PBEsol on HSE06 geometries predicts that the (F_i + Zn_Si) complex in silicon (charge +1, spin 1, about Cs symmetry, nucleus: F with 1 Si at 1.64 Å and 1 Zn at 2.09 Å, part of the defect, 3.1 Å from the atom with the most spin) (remark: the ground state is unsure; not fully relaxed; sensitive to the k-mesh) has a Voronoi spin population of the atom of 0.018 electrons. HSE06 gives Sn_Hf in m-hafnium oxide (charge -1, spin 1/2, about C1 symmetry, nucleus: Hf with 7 O at 2.06 to 2.23 Å, 4.0 Å from the atom with the most spin, mean of 2 alike) (remark: this charge is never the stable one) a Voronoi spin population of the atom of 0.009 electrons and an atomic d spin population ρd (PAW sphere) of 0.009 electrons. PBEsol on HSE06 geometries predicts that the (Vac_Si + O_C) complex in 4H-silicon carbide [P63mc] (4H polytype, charge +1, spin 3/2, on the hexagonal site of C and the quasi-cubic site of Si, about Cs symmetry, nucleus: Si with 4 C at 1.85 to 1.89 Å, 1.85 Å from the atom with the most spin, mean of 4 alike) (remark: a state with opposed spins is lower; not HSE06's ground state) has a Voronoi spin population of the atom of 0.017 electrons.